Simulation summary

Formula & Symmetry & Method & DD-r2SCANH minimum direct gap minus fundamental gap [eV] \\
\hline
tetragonal ordered Mg0.2Zn0.8Te & I-4, no. 82 & DD-r2SCANH with spin-orbit coupling & 0.00 \\
orthorhombic Li2GeO3 & Cmc2_1, no. 36 & DD-r2SCANH with spin-orbit coupling & 0.03 \\
monoclinic RhNbO4 & P2_1, no. 4 & DD-r2SCANH with spin-orbit coupling & 0.19 \\
monoclinic Si3O4(OH)4 & C2, no. 5 & DD-r2SCANH & 0.00 \\